First-principles data

compound & symmetry & functional & electron effective mass [m_e] \\
\hline
Rb2InBiI6 & R3 & mTASK & 0.24 \\
Tl$_{2}$Pb$_{2}$Se$_{3}$ & C2/m & GAM & 0.19 \\